Calculated properties

We ran r2SCAN meta-GGA on LaAgMg4In (P4/mmm) (remark: doubtful: the cell and its end members may not have kept one structure) and found that its energy of mixing from LaAgIn5 and LaAgMg5 in the P4/mmm structure is -113.6 meV/atom.